DFT results

Task: estimate the B3LYP-D4/C-PCM with 12 explicit outer waters result for [Pt(CH2N5)(OH)(H2O)2] in aqueous solution (square planar, singlet, ligand bound by 1 ring N; ligand, in any protonation state: 5-aminotetrazolate).
Answer: mean bond length from Pt to the ligand's ring N 2.011 Å, mean bond length from Pt to hydroxide 2.015 Å, mean bond length from Pt to water 2.080 Å, number of hydrogen bonds donated to the outer waters 5 and number of hydrogen bonds accepted from the outer waters 5

Task: estimate the DFT-HSE06 result for an undercoordinated C site (three Si neighbors, one dangling bond) to which O has been added near the boundary between SiO2 and the polar planes of 4H-SiC (0.9 Å inside 4H-SiC from interface 2, SiO2/4H-SiC on the (000-1) C face) (remark: one site in one model; a lower structure may be missing; this method missed its lab check).
Answer: transition level above valence band of 4H-SiC (+1/0) 0.52 eV

Task: estimate the HSE06 on r2SCAN+rVV10 geometries result for P42/nmc tetragonal ZrO2, Pr on 6.25% of cation sites, compensating O vacancies on 1.56% of O sites (cell and ions relaxed to zero stress, single Zr30Pr2O63 SQS cell) (remark: not checked against measurements; 4f levels left out).
Answer: calculated band gap (counting any defect levels) 5.53 eV

Task: estimate the DFT-PBEsol result for Mg-Ta co-doped m-ZrO2 (P21/c), 6.25 cat% Mg and 12.5 cat% Ta (cell and ions relaxed to zero stress, single Zr26Ta4Mg2O64 SQS cell) (remark: not checked against measurements).
Answer: energy relative to the polar Pca21 phase -62.2 meV per formula unit

Q: What does rev-vdW-DF2 give for atomic Cl adsorbed on Si-terminated CoSi2(111) precovered with 3.4 acac per nm² (1.49 nm² cell, acac: acetylacetonate) (remark: the surface itself rearranges; the layer has a lower arrangement that the search missed)?
A: The shortest bond from adsorbate Cl to surface Si is 2.20 Å.

Q: What does harmonic transition-state theory on RPBE//rev-vdW-DF2 give for the elementary step Si2H6* → SiH3SiH2* + H* on the Si termination of TaSi2(10-12) at 9.2 nm⁻² Cl precoverage (periodic surface cell of 1.53 square nanometres) (remark: the layer has a lower arrangement that the search missed; the surface itself rearranges; counts from the reactant's rearranged layer; the top may be too high, as its layer is in a higher form than the reactant's; may include a further rebuilding of the surface; the layer is metastable; no saddle was found on the path)?
A: The log10 of the reaction probability per collision from the gas (300 °C, if the layer doesn't block it) is -28.2.

Q: What does LAK on r2SCAN geometries give for a Zn atom (bonded to 4 O; 2.91 Å from the defect) at an O vacancy (charge +2; the missing O was bonded to 1 In and 3 Zn; nearest metals Zn at 2.1 Å, Zn at 2.3 Å, In at 2.6 Å, Zn at 2.9 Å and Zn at 2.9 Å) in amorphous In-Zn oxide (In:Zn = 1:2) (remark: such values missed their lab check; a learned potential made the glass)?
A: The quadrupole coupling C_Q of ⁶⁷Zn is 36.5 MHz.

Q: What does LAK on r2SCAN geometries give for an In atom (bonded to 5 O and 1 H; to 6 O without the defect; 2.28 Å from the defect) at an O vacancy holding one H (charge +1; as H on metal; the missing O was bonded to 4 In; nearest metals In at 2.2 Å, In at 2.3 Å, In at 2.3 Å, In at 2.6 Å and In at 3.9 Å) in am-In2O3 (remark: such values missed their lab check, which had only other elements; a learned potential made the glass)?
A: The quadrupole coupling C_Q of ¹¹⁵In is -218 MHz.

Task: estimate the TASK on r2SCAN geometries result for AlP (space group F-43m) doped with C to 1.5×10²¹ cm⁻³ (6.25% substitution of P) (periodic neutral impurities, r2SCAN lattice of the undoped host, spin-orbit coupling neglected) (remark: not checked against measurements).
Answer: band velocity relative to the undoped band's (corrected for the array's band folding, at the Fermi surface) 0.98, spectral weight kept by the unfolded band (at the Fermi surface) 96 %, share of the band on C (at the Fermi surface) 3.2 % and share of the band on the replaced atom before doping (at the Fermi surface) 5.3 %

Q: What does HSE06 on r2SCAN geometries give for an O atom (bonded to 2 In and 2 Zn; 3.59 Å from the defect) at an O vacancy (charge +2; the missing O was bonded to 2 In and 1 Zn; nearest metals In at 1.7 Å, In at 2.4 Å, Zn at 2.8 Å, Ga at 3.1 Å and Zn at 3.5 Å) in amorphous In-Ga-Zn oxide (In:Ga:Zn = 2:1:2) (remark: such values missed their lab check; a learned potential made the glass; the sign means little, as η is near 1)?
A: The quadrupole coupling C_Q of ¹⁷O is 3.07 MHz.

Task: estimate the r2SCAN molecular dynamics result for one impact of a neutral 25 eV Kr atom on unhydroxylated α-quartz SiO2(0001) terminated by siloxane bridges (incident along the normal, aimed at a point 0.1 Å from the highest Si atom, on a line that passes 1.57 Å from O at the top and 1.51 Å from O 0.1 Å below the top, slab at 0 K) (remark: not checked against measurements; one trajectory, not a mean).
Answer: number of the slab's bonds left broken 0.00

Q: What does rev-vdW-DF2 give for Al(N(CH3)2)F2 adsorbed on Al-terminated D023-ZrAl3(110)?
A: The shortest bond from adsorbate Al to surface Al is 2.84 Å, the shortest bond from adsorbate Al to surface Zr is 2.90 Å, the shortest bond from adsorbate N to surface Al is 2.01 Å, the shortest bond from adsorbate F to surface Al is 1.90 Å, the Al-N bond length within the adsorbate is 1.97 Å and the C-N bond length within the adsorbate is 1.48 Å.